Simulation summary

| Crystal | System | Method | Remark | mid-slab polar offset of cations from anions in the direction of the positive surface [Å] |
|---|---|---|---|---|
| substrate-free HfO2 film with a thickness of 5 cation layers, cut parallel to the (111) plane of the polar Pca21 crystal | polar axis c, with 1 × (3 O replaced by 2 N) on each face per 45 Å² cell | r2SCAN+rVV10 | not checked against measurements | 0.065 |